Relaxed structures from a DFT study of these cases:
- (1-ethyl-1,4-cyclohexadiene)(ethylbenzene)ruthenium adsorbed on 4H-SiC(0001), with one H on each top Si atom
- the reaction Ru(PhEt)(Et-chd) → Ru(PhEt)* + Et-chd (Ru(PhEt)(Et-chd) = (1-ethyl-1,4-cyclohexadiene)(ethylbenzene)ruthenium) on 4H-SiC(0001), with one H on each top Si atom
- the reaction Si-H* + Ru(PhEt)(Et-chd) → Si-Ru(Et-chd)(PhEt·H)* (Ru(PhEt)(Et-chd) = (1-ethyl-1,4-cyclohexadiene)(ethylbenzene)ruthenium) on 4H-SiC(0001), with one H on each top Si atom
- the reaction Si-H* + Ru(PhEt)(Et-chd) → Si-Ru(PhEt)(Et-chd·H)* (Ru(PhEt)(Et-chd) = (1-ethyl-1,4-cyclohexadiene)(ethylbenzene)ruthenium) on 4H-SiC(0001), with one H on each top Si atom

They can include metastable forms and reference structures, such as a clean host or a free molecule. Learned potentials proposed many of the starting structures, and made any amorphous part.

A slab (C64H46RuSi48), relaxed in r2SCAN+rVV10 with the first 36 atoms held:
159
Lattice="10.6518 0 0 -5.3259 9.2248 0 0 0 32.5" pbc="T T F"
H 0 0 6
H 5.326 0 6
H 2.663 1.537 6
H 7.989 1.537 6
H 0 3.075 6
H 5.326 3.075 6
H -2.663 4.612 6
H 2.663 4.612 6
H 0 6.15 6
H 5.326 6.15 6
H -2.663 7.687 6
H 2.663 7.687 6
C 0 0 7.098
C 5.326 0 7.098
C 2.663 1.537 7.098
C 7.989 1.537 7.098
C 0 3.075 7.098
C 5.326 3.075 7.098
C -2.663 4.612 7.098
C 2.663 4.612 7.098
C 0 6.15 7.098
C 5.326 6.15 7.098
C -2.663 7.687 7.098
C 2.663 7.687 7.098
Si 3.551 0 7.729
Si 8.877 0 7.729
Si 0.888 1.537 7.729
Si 6.214 1.537 7.729
Si -1.775 3.075 7.729
Si 3.551 3.075 7.729
Si 0.888 4.612 7.729
Si 6.213 4.612 7.729
Si -1.775 6.15 7.729
Si 3.551 6.15 7.729
Si -4.438 7.687 7.729
Si 0.888 7.687 7.729
C 3.551 0 9.617
C 8.876 0 9.616
C 0.888 1.537 9.616
C 6.214 1.537 9.616
C -1.775 3.075 9.617
C 3.551 3.075 9.616
C 0.888 4.612 9.616
C 6.214 4.612 9.617
C -1.775 6.15 9.617
C 3.551 6.15 9.617
C -4.438 7.687 9.617
C 0.888 7.687 9.616
Si 0 0 10.245
Si 5.326 0 10.245
Si 2.663 1.537 10.245
Si 7.989 1.537 10.245
Si 0 3.075 10.245
Si 5.326 3.075 10.245
Si -2.663 4.613 10.246
Si 2.663 4.612 10.245
Si 0 6.15 10.245
Si 5.326 6.15 10.246
Si -2.663 7.687 10.246
Si 2.663 7.687 10.246
C 0 0 12.129
C 5.326 0 12.128
C 2.663 1.538 12.128
C 7.989 1.537 12.129
C 0 3.074 12.129
C 5.326 3.074 12.128
C -2.663 4.613 12.131
C 2.662 4.612 12.129
C 0.001 6.149 12.128
C 5.327 6.15 12.13
C -2.663 7.687 12.13
C 2.663 7.687 12.13
Si 1.775 0 12.763
Si 7.101 0 12.764
Si -0.888 1.537 12.764
Si 4.438 1.537 12.763
Si 1.775 3.074 12.764
Si 7.101 3.074 12.762
Si -0.887 4.612 12.763
Si 4.438 4.612 12.761
Si 1.775 6.15 12.764
Si -3.55 6.15 12.768
Si -0.887 7.687 12.762
Si 4.438 7.688 12.764
C 1.775 0.002 14.653
C 7.101 0 14.657
C -0.888 1.538 14.657
C 4.438 1.536 14.655
C 1.776 3.074 14.657
C 7.1 3.074 14.654
C -0.885 4.612 14.653
C 4.437 4.611 14.651
C -3.55 6.15 14.666
C 1.776 6.15 14.658
C -0.886 7.687 14.651
C 4.438 7.688 14.657
Si 0.002 0 15.275
Si 2.663 1.536 15.274
Si 7.989 1.537 15.272
Si 0 3.075 15.273
Si 5.324 3.075 15.266
Si -2.659 4.608 15.27
Si 2.664 4.612 15.271
Si 5.321 6.148 15.273
Si -0.001 6.151 15.273
Si -2.659 7.693 15.276
Si 2.664 7.688 15.274
Si -0.001 9.223 15.272
H 0.004 0.003 16.766
H 2.665 1.534 16.765
H 7.988 1.54 16.763
H -0.002 3.078 16.764
H 5.316 3.077 16.758
H -2.641 4.581 16.759
H 2.67 4.611 16.764
H 5.29 6.135 16.761
H -0.005 6.153 16.764
H -2.644 7.72 16.76
H 2.664 7.69 16.766
H -0.006 9.22 16.762
H 7.061 5.918 18.129
H 6.756 3.215 18.576
H 5.272 7.552 18.83
H 6.634 0.732 18.869
C -3.425 6.589 18.963
H -1.54 7.761 19.025
H 4.556 4.283 19.243
H -1.368 6.008 19.227
H 5.095 1.48 19.311
C -2.02 6.859 19.449
C 6.216 7.501 19.363
C 6.151 1.404 19.582
C 6.821 2.778 19.577
H 1.977 0.169 19.755
H 7.885 2.677 19.806
C 4.98 4.409 20.234
C -3.994 8.645 20.252
H 6.207 0.946 20.572
C 6.191 3.721 20.561
H -4.86 9.173 20.656
Ru 6.42 5.95 20.829
H 3.368 5.696 20.923
C -2.3 6.923 20.941
H 0.418 7.388 20.871
C 4.304 5.218 21.188
C -3.309 7.839 21.337
H -0.954 5.415 21.633
C 6.751 3.944 21.833
C -1.248 6.437 21.898
C -0.011 7.339 21.876
H 7.689 3.468 22.094
H -0.271 8.357 22.174
C 4.894 5.462 22.436
H -3.371 8.157 22.374
H 0.763 6.972 22.554
C 6.154 4.866 22.733
H -1.66 6.398 22.912
H 4.417 6.118 23.152
H 6.64 5.082 23.676
